LaF3 (P6_3cm) by r²SCAN (remark: has imaginary modes) -> ω_LO,max 453 cm^-1
InSe (Pnnm) by r2SCAN and r2SCAN+rVV10 -> ω_LO,max 205 cm^-1
Sr2FeAsO6 (Fm-3m) by r2SCAN+U and HSE06 -> ω_LO,max 743 cm^-1
ferroelectric RbH2PO4 by r²SCAN -> ω_LO,max 2632 cm^-1
NaLiB4O7 (Fdd2) by r²SCAN -> ω_LO,max 1492 cm^-1
BiIn2Te4 (P4/nnc) by r2SCAN and r2SCAN+rVV10 -> ω_LO,max 197 cm^-1
ZrSmF7 (P2_1) by r²SCAN -> ω_LO,max 635 cm^-1
Lu2Co(SO4)2(TeO3)2 (P-1) by r2SCAN+U and HSE06 -> ω_LO,max 1216 cm^-1